{"formula": "hydroxylated α-cristobalite SiO2(101) (single silanols, 4.9 OH/nm²)", "case": "band of the torsion of CH3 bonded to N (mixed with the skeletal bend at Hf bonded to three N and O; rock of CH3 bonded to N; 2 modes per cell) at the reacting site after the step Zn-O-H* + Hf(NMe2)4 → Zn-O-Hf(NMe2)3* + HNMe2 (earlier: ZnMe2 binds at O-H and loses Me as CH4, then H2O replaces the grafted group's Me with OH, releasing CH4), A_cell = 1.6 nm²", "xc": "r2SCAN+rVV10", "remark": "such values missed their lab check in r2SCAN+rVV10; the product may have lower forms", "intensity-weighted mean harmonic frequency [1/cm]": 329, "harmonic wavenumber after deuteration (H → D) [1/cm]": 273}
{"formula": "hydroxyl-terminated monoclinic HfO2(-111) with 2.3 terminal and 2.3 bridged OH per nm²", "case": "band of the C-C stretch of CH bonded to two C and Ru (the lower in wavenumber of 2 such; one mode per cell) at the reacting site after the step O-H* + RuCp2 → O-Ru(C5H5)* + CpH, A_cell = 1.3 nm²", "xc": "r2SCAN+rVV10", "remark": "such values missed their lab check in r2SCAN+rVV10; the product may have lower forms", "wave number (harmonic) [1/cm]": 1122, "harmonic wavenumber after deuteration (H → D) [1/cm]": 1064}